cadmium protactinium neptunium oxide (CdPa2NpO8) in #119 | r2SCAN shifted to the HSE06 gap | onset of direct absorption at 1 per μm 3.48 eV | computed onset above band gap 0.14 eV | onset of direct absorption at 10 per μm 5.50 eV | direct absorption at 589 nm 0.00 per μm | efficiency of an ideal solar cell 0.5 μm thick by direct absorption 1.0 %
rhodium palladium arsenide (RhPdAs) in #189 | r²SCAN | nearest neighbours (Rh–As) 2.41 Å | nearest neighbours (Pd–As) 2.56 Å